Simulation summary

monoclinic ZrPt2S2Se4 in Cm, two-dimensional structure, 2 monolayers
functional: rVV10
theoretical band gap: 0.5 eV

MoCr3Rh4 in I4/mmm, (100) surface, 5.6 Å film
functional: LDA
remark: not the ground state; doubtful
theoretical band gap: 0.0 eV

(10-11)-oriented rhombohedral Rh2Ni3 surface in R-3m, 4.5 Å thin film
functional: PBEsol+DMFT
theoretical band gap: 0.0 eV

monoclinic Ba2Cu4Zn5 in C2/m
functional: r2SCAN
theoretical band gap: 0.0 eV